| Compound | Case | Method | Remark | Result |
|---|---|---|---|---|
| amorphous In-Ga-Zn oxide (In:Ga:Zn = 1:4:1) | Ga atom (bonded to 4 O; 3.97 Å from the defect) at interstitial H (charge -1; as a hydroxyl; nearest metals Ga at 2.5 Å, Zn at 2.7 Å, In at 2.7 Å, Ga at 3.0 Å and In at 3.0 Å) | r²SCAN | not checked against measurements; a learned potential made the glass; it may ionize in a larger cell; metals trap two of the electrons, and in HSE06 such forms are almost never as stable as charge +1; includes a lasting rearrangement of the glass; without the cell's charged background, about 0.2 eV higher per unit of positive charge; with the core hole its sign may differ | initial-state ΔBE(Ga 1s) vs. the Ga mean in the defect-free film -0.11 eV; initial-state contribution to the Ga 1s binding energy shift, referenced to the same atom with no defect present 0.09 eV |
| amorphous phase of InGaZnO4 (270 K/ps quench) | O atom (of a hydroxyl; neighbours Zn at 2.03 Å (which has 4 O), Zn at 2.07 Å (4 O), In at 2.33 Å (6 O); H at 0.965 Å; 0.97 Å from the defect) at interstitial H (charge +1; as a hydroxyl; nearest metals Zn at 2.6 Å, Zn at 2.6 Å, Zn at 2.7 Å, In at 2.9 Å and Ga at 3.1 Å), 1 eV broadening, energy scale calibrated to ZnO's measured peak | r2SCAN with half a core hole | such values missed their lab check; a learned potential made the glass | X-ray absorption onset E_onset at the O K edge (0.25 Mb criterion) 533.92 eV; centre of gravity of the oxygen K-edge X-ray absorption spectrum over 528–548 eV 540.04 eV; position of the 1st of 5 absorption peaks at the O K edge 536.4 eV; position of the 2nd of 5 oxygen K-edge absorption peaks 538.1 eV; O K-edge XAS peak energy E_peak (3rd of 5) 541.7 eV; O K-edge XANES peak energy (peak 4 of 5) 544.4 eV |